With PBEsol, we obtain for ordered TaW4.5Mo0.5(10-10) (P-3m1, No. 164) (3.9-Å-thick slab) a density of states within about 0.2 eV of the Fermi level of 0.890 states/eV per atom.

With PBEsol, we obtain for the neutral point defect Ne_i in La12AlSn3 (P4/mmm, No. 123) (cell size N_atoms = 32) a density of states within about 0.4 eV of the Fermi level of 1.094 states/eV per atom.

Calculations on Sc6Zr3SO2 (C2/m, No. 12) with HSE06 yield a computed band gap of 0.00 eV.

With r²SCAN, we obtain for Hg2ZnTe3(11-20) (P3m1, No. 156) (6.7-Å-thick slab) an electron affinity of 3.92 eV.

Calculations on MgY2Ga2(100) (P4/mbm, No. 127) (14.6-Å-thick slab) with PBEsol yield a work function of 3.28 eV.

With MS1, we obtain for Ta2Cr3Fe (R-3m) (remark: doubtful: it includes the strain energy of another functional's geometry) a formation energy of 0.04 eV/atom.

Calculations on the point defect Ta_Ti (3-fold site) in Ti8SiC3 (R-3m, No. 166) (1 of 16 replaced) with r²SCAN yield a density of states within about 0.4 eV of the Fermi level of 0.666 states/eV per atom.

With r2SCAN+SOC, we obtain for the neutral point defect V_Ti (site 1 of 2) in HfTi2NbN4 (P4mm, No. 99) (cell size N_atoms = 32) a density of states within about 0.4 eV of the Fermi level of 0.375 states/eV per atom.